Computed values

In$_2$Sn$_2$Te$_3$ (R$\bar{3}$m, no. 166) was studied in r²SCAN+rVV10, where its B$_0$ equals 38 GPa.

Within r2SCAN, In34WN36 (P3) is found to have a B$_0$ of 133 GPa.

Within r²SCAN+U, NiSc2TiO6 (R3) is found to have a B$_0$ of 196 GPa.

Within PBEsol, Cs$_3$Sc$_8$Se$_{16}$Th$_3$ (R$\bar{3}$m, no. 166) is found to have a B$_0$ of 51 GPa.